We ran DFT-PBEsol on hexagonal NaNbSe2 (No. 194) (-2.4% isotropic strain within the (0001) plane) and found that its electron effective mass is 0.45 mₑ.